compound, symmetry, method, result
Co2O3, Pbcn, r2SCAN+U, bulk modulus 280 GPa
AlS, R3m, rev-vdW-DF2, density 2.25 g/cm³; energy above competing phases 21 meV/atom
MnF₂ (manganous fluoride), Pbca, r2SCAN+U, magnetic moment 0.00 μB per atom
Hf₂ThO₆, P2₁/c, HSE, calculated least direct gap 5.76 eV; density 9.94 g/cm³; energy above competing phases 101 meV/atom